Calculated properties

r2SCAN with half a core hole predicts that an O atom (neighbours Zn at 1.96 Å (which has 4 O), In at 2.03 Å (5 O), In at 2.13 Å (6 O)) in amorphous InGaZnO4 generated with a cooling rate of 270 K/ps (pristine structure from quench run 6, 1 eV line broadening, absolute energy scale set by the measured peak of ZnO) (remark: not checked against measurements; a learned potential made the glass) has a peak cross-section of the O K-edge absorption (1st of 3 peaks) of 0.85 Mb, a peak cross-section of the O K-edge absorption (2nd of 3 peaks) of 1.18 Mb and a peak cross-section of the O K-edge absorption (3rd of 3 peaks) of 0.34 Mb. LAK with a full core hole on r2SCAN geometries predicts that an O atom (neighbours Zn at 2.01 Å (which has 4 O), Zn at 2.01 Å (4 O), In at 2.16 Å (5 O), In at 2.27 Å (6 O)) in amorphous In-Zn oxide (In:Zn = 1:5) (defect-free, quenched sample 1, 1 eV broadening, energy scale calibrated to ZnO's measured peak) (remark: not checked against measurements; a learned potential made the glass) has a peak cross-section of the O K-edge absorption (1st of 2 peaks) of 1.02 Mb and a peak cross-section of the O K-edge absorption (2nd of 2 peaks) of 0.96 Mb. LAK with a full core hole on r2SCAN geometries gives an O atom (neighbours Ga at 1.87 Å (which has 4 O), Zn at 1.93 Å (4 O), Zn at 2.00 Å (5 O), In at 2.38 Å (5 O)) in non-crystalline In–Ga–Zn oxide with [In]:[Ga]:[Zn] = 2:3:1 (pristine structure from quench run 4, 1 eV line broadening, absolute energy scale set by the measured peak of ZnO) (remark: not checked against measurements; a learned potential made the glass) a peak cross-section of the O K-edge absorption (1st of 3 peaks) of 1.21 Mb, a peak cross-section of the O K-edge absorption (2nd of 3 peaks) of 0.40 Mb and a peak cross-section of the O K-edge absorption (3rd of 3 peaks) of 0.42 Mb. r2SCAN with half a core hole predicts that an O atom (neighbours Zn at 1.87 Å (which has 4 O), Ga at 1.97 Å (5 O), In at 2.13 Å (6 O), In at 2.34 Å (7 O)) in amorphous In-Ga-Zn oxide (In:Ga:Zn = 3:1:2) (defect-free, quenched sample 6, 1 eV broadening, energy scale calibrated to ZnO's measured peak) (remark: not checked against measurements; a learned potential made the glass) has a peak cross-section of the O K-edge absorption (1st of 3 peaks) of 1.29 Mb, a peak cross-section of the O K-edge absorption (2nd of 3 peaks) of 0.56 Mb and a peak cross-section of the O K-edge absorption (3rd of 3 peaks) of 0.59 Mb. r2SCAN with half a core hole gives an O atom (neighbours Ga at 1.88 Å (which has 4 O), Ga at 1.91 Å (4 O), Zn at 1.93 Å (3 O); 2.98 Å from the defect) at an O vacancy (charge +2; the missing O was bonded to 2 Ga and 1 Zn; nearest metals Zn at 2.6 Å, Zn at 3.0 Å, Ga at 3.1 Å, Ga at 3.2 Å and Ga at 3.6 Å) in amorphous Ga-Zn oxide (Ga:Zn = 2:1) (1 eV broadening, energy scale calibrated to ZnO's measured peak) (remark: not checked against measurements; a learned potential made the glass) a peak cross-section of the O K-edge absorption (1st of 3 peaks) of 1.30 Mb, a peak cross-section of the O K-edge absorption (2nd of 3 peaks) of 1.16 Mb and a peak cross-section of the O K-edge absorption (3rd of 3 peaks) of 0.58 Mb. LAK with a full core hole on r2SCAN geometries predicts that an O atom (neighbours In at 2.01 Å (which has 6 O), In at 2.10 Å (5 O), In at 2.14 Å (6 O)) in In2O3 in the amorphous phase (pristine structure from quench run 5, 1 eV line broadening, absolute energy scale set by the measured peak of ZnO) (remark: not checked against measurements; a learned potential made the glass) has a peak cross-section of the O K-edge absorption (1st of 2 peaks) of 0.95 Mb and a peak cross-section of the O K-edge absorption (2nd of 2 peaks) of 0.80 Mb. r2SCAN with half a core hole gives an O atom (neighbours Ga at 1.83 Å (which has 4 O), In at 2.10 Å (5 O), In at 2.26 Å (5 O)) in a-InGaO (In:Ga = 1:2) (pristine structure from quench run 4, 1 eV line broadening, absolute energy scale set by the measured peak of ZnO) (remark: not checked against measurements; a learned potential made the glass) a peak cross-section of the O K-edge absorption (1st of 3 peaks) of 1.28 Mb, a peak cross-section of the O K-edge absorption (2nd of 3 peaks) of 1.28 Mb and a peak cross-section of the O K-edge absorption (3rd of 3 peaks) of 0.50 Mb. r2SCAN with half a core hole predicts that an O atom (neighbours In at 2.05 Å (which has 5 O), In at 2.07 Å (6 O), In at 2.12 Å (5 O)) in non-crystalline In–Ga–Zn oxide with [In]:[Ga]:[Zn] = 10:1:1 (pristine structure from quench run 5, 1 eV line broadening, absolute energy scale set by the measured peak of ZnO) (remark: not checked against measurements; a learned potential made the glass) has a peak cross-section of the O K-edge absorption (1st of 2 peaks) of 1.12 Mb and a peak cross-section of the O K-edge absorption (2nd of 2 peaks) of 0.76 Mb. LAK with a full core hole on r2SCAN geometries gives an O atom (neighbours Ga at 1.80 Å (which has 4 O), Zn at 1.91 Å (4 O), Zn at 1.92 Å (5 O); 3.78 Å from the defect) at an O vacancy (charge 0; the missing O was bonded to 2 Ga and 1 Zn; nearest metals Ga at 1.0 Å, Ga at 2.0 Å, Zn at 2.4 Å, Zn at 3.1 Å and Zn at 3.6 Å) in amorphous In-Ga-Zn oxide (In:Ga:Zn = 1:3:6) (1 eV broadening, energy scale calibrated to ZnO's measured peak) (remark: not checked against measurements; a learned potential made the glass) a peak cross-section of the O K-edge absorption (1st of 2 peaks) of 1.18 Mb and a peak cross-section of the O K-edge absorption (2nd of 2 peaks) of 0.34 Mb. r2SCAN with a full core hole gives an O atom (neighbours Ga at 1.85 Å (which has 4 O), Ga at 1.96 Å (5 O), Zn at 2.01 Å (4 O), Ga at 2.18 Å (5 O)) in a-GaZnO (Ga:Zn = 1:1) (pristine structure from quench run 5, 1 eV line broadening, absolute energy scale set by the measured peak of ZnO) (remark: not checked against measurements; a learned potential made the glass) a peak cross-section of the O K-edge absorption (1st of 3 peaks) of 1.05 Mb, a peak cross-section of the O K-edge absorption (2nd of 3 peaks) of 1.01 Mb and a peak cross-section of the O K-edge absorption (3rd of 3 peaks) of 0.38 Mb. r2SCAN with a full core hole predicts that the mean spectrum of 8 random O atoms in a-InZnO (In:Zn = 2:1) (pristine structure from quench run 1, 1 eV line broadening, absolute energy scale set by the measured peak of ZnO) (remark: not checked against measurements; a learned potential made the glass) has a peak cross-section of the O K-edge absorption (the only peak) of 0.83 Mb. r2SCAN with half a core hole predicts that an O atom (neighbours Ga at 1.91 Å (which has 4 O), In at 2.11 Å (5 O), In at 2.17 Å (6 O), Ga at 2.19 Å (5 O)) in a-InGaO (In:Ga = 2:1) (pristine structure from quench run 1, 1 eV line broadening, absolute energy scale set by the measured peak of ZnO) (remark: not checked against measurements; a learned potential made the glass) has a peak cross-section of the O K-edge absorption (1st of 5 peaks) of 0.90 Mb, a peak cross-section of the O K-edge absorption (2nd of 5 peaks) of 0.89 Mb, a peak cross-section of the O K-edge absorption (3rd of 5 peaks) of 0.87 Mb, a peak cross-section of the O K-edge absorption (4th of 5 peaks) of 0.98 Mb and a peak cross-section of the O K-edge absorption (5th of 5 peaks) of 0.50 Mb. LAK with a full core hole on r2SCAN geometries predicts that an O atom (neighbours Ga at 1.84 Å (which has 4 O), In at 2.05 Å (5 O), Zn at 2.06 Å (5 O)) in amorphous In-Ga-Zn oxide (In:Ga:Zn = 1:4:1) (defect-free, quenched sample 6, rearranged to a lower form, 1 eV broadening, energy scale calibrated to ZnO's measured peak) (remark: not checked against measurements; a learned potential made the glass) has a peak cross-section of the O K-edge absorption (1st of 3 peaks) of 0.99 Mb, a peak cross-section of the O K-edge absorption (2nd of 3 peaks) of 0.57 Mb and a peak cross-section of the O K-edge absorption (3rd of 3 peaks) of 0.52 Mb. LAK with a full core hole on r2SCAN geometries predicts that an O atom (neighbours Zn at 1.91 Å (which has 4 O), Zn at 1.94 Å (4 O), Zn at 1.96 Å (4 O), Ga at 2.05 Å (4 O)) in a-GaZnO (Ga:Zn = 1:2) (pristine structure from quench run 7, 1 eV line broadening, absolute energy scale set by the measured peak of ZnO) (remark: not checked against measurements; a learned potential made the glass) has a peak cross-section of the O K-edge absorption (1st of 2 peaks) of 1.12 Mb and a peak cross-section of the O K-edge absorption (2nd of 2 peaks) of 0.40 Mb. r2SCAN with half a core hole gives an O atom (neighbours Ga at 1.83 Å (which has 4 O), Zn at 2.00 Å (5 O), In at 2.38 Å (6 O), In at 2.38 Å (5 O); 2.33 Å from the defect) at an O vacancy (charge +2; the missing O was bonded to 1 In, 1 Ga and 2 Zn; nearest metals Ga at 2.3 Å, Zn at 2.3 Å, Zn at 2.5 Å, In at 2.6 Å and Zn at 3.1 Å) in non-crystalline In–Ga–Zn oxide with [In]:[Ga]:[Zn] = 3:2:1 (1 eV broadening, energies calibrated against the measured ZnO peak) (remark: not checked against measurements; a learned potential made the glass) a peak cross-section of the O K-edge absorption (1st of 4 peaks) of 1.23 Mb, a peak cross-section of the O K-edge absorption (2nd of 4 peaks) of 1.06 Mb, a peak cross-section of the O K-edge absorption (3rd of 4 peaks) of 0.83 Mb and a peak cross-section of the O K-edge absorption (4th of 4 peaks) of 0.51 Mb. r2SCAN with half a core hole predicts that an O atom (neighbours Ga at 1.87 Å (which has 4 O), Zn at 2.06 Å (5 O), In at 2.08 Å (5 O), Zn at 2.31 Å (5 O)) in non-crystalline In–Ga–Zn oxide with [In]:[Ga]:[Zn] = 1:1:2 (pristine structure from quench run 8, 1 eV line broadening, absolute energy scale set by the measured peak of ZnO) (remark: not checked against measurements; a learned potential made the glass) has a peak cross-section of the O K-edge absorption (1st of 4 peaks) of 0.89 Mb, a peak cross-section of the O K-edge absorption (2nd of 4 peaks) of 1.14 Mb, a peak cross-section of the O K-edge absorption (3rd of 4 peaks) of 0.70 Mb and a peak cross-section of the O K-edge absorption (4th of 4 peaks) of 0.43 Mb.